Calculated properties

r²SCAN run on Cl on O's site in amorphous InGaZnO4 of low density (5.53 g/cm³), at an O site originally bonded to Ga at 1.86 Å, Zn at 1.94 Å, In at 2.32 Å, In at 2.40 Å (remark: a learned potential made the glass; not checked against measurements; one site in one model; in a larger cell the conduction band may take its electrons; the ion has left its site, so it's more like an interstitial near a neutral vacancy; includes a lasting rearrangement of the glass; a lower form of another sort isn't counted) finished: transition level (+/-) below Ec = -0.41 eV